First-principles data

With ωB97M-V/SMD//B3LYP-D4, we obtain for the second transition state in the aqueous cleavage of the Mo-O bond of MoO2(OH)-OMoO2OH (a cluster model of MoO3) by two HF (3 further explicit waters, etchant at 1 mol/L, its parts already together, a path on which the metal first binds the new group; at this point: Mo-F forms and H transfer) a Wiberg bond index (WBI) for the Mo-O bond to the departing group of 0.66, a central Mo atomic charge (IAO) of 1.95 e and a partial charge on the leaving oxygen from intrinsic atomic orbital analysis of -0.79 e.